Calculated properties

Within r²SCAN, the Σ59 (553)[1-10] symmetric tilt grain boundary in fcc Au is found to have a largest interstitial void radius, measured to the nearest nucleus of 2.28 Å.
Within HSE, a C dangling bond (backed by three Si, a C adatom on the hollow site) near the interface of SiO2 on the polar faces of 4H-SiC (model 4) (0.5 Å into the amorphous SiO2 from interface 1, the Si face, (0001), of 4H-SiC against SiO2, total charge 0, reaction: C• + H2 → C-H + H) (remark: one path at one site in one model; the released atom ends up bonded, not free; this method missed its lab check) is found to have a forward barrier height of 0.41 eV, an E$_{TS}$ − E$_{FS}$ of 2.73 eV and a total-energy change from initial to final state of -2.32 eV.
A Nb atom occupying an Al lattice site ($\mathrm{Nb_{Al}}$) in B3 AlAs (μ$_{i}$ = μ$_{i}$(pure element) for every species) was studied in r2SCAN with HSE06 band edges (remark: not checked against measurements), where its defect formation energy at mid-gap equals 2.12 eV and its lowest-formation-energy charge state at midgap equals 0.00 e.
Within ωB97M-V//ωB97X-D3(BJ), gaseous [GaI3]2 (name: gallium triiodide dimer) (remark: not checked against measurements; probably a little low, as the bonds to iodine come out too short) is found to have a vertical EA of 1.60 eV and a vertical detachment energy of the rearranged anion of 4.37 eV.